Calculated properties

Q: What does HSE06-D3//r2SCAN+rVV10 give for N,N'-diisopropyl-N'',N''-dimethylguanidine adsorbed on α-cristobalite SiO2(101) with 4.9 single silanols per nm² (coverage 0.61 per nm², reacted: C9H22N3 (with H from the surface, unbound)) (remark: the same calculation in r2SCAN+rVV10 missed its lab check; other products may be lower)?
A: The adsorption energy with surface reaction, referenced to the gas-phase molecule (exothermic negative) is -1.49 eV.

Q: What does vdW-DF2 give for HfI4 adsorbed on bare RuO2(110) (coverage 0.85 per nm², reacted: split into HfI3 (on O and Ru) and I (on Ru), 1 Hf-I bond opened) (remark: the same calculation in r2SCAN+rVV10 missed its lab check; other products may be lower)?
A: The adsorption energy with surface reaction, referenced to the gas-phase molecule (exothermic negative) is -4.09 eV.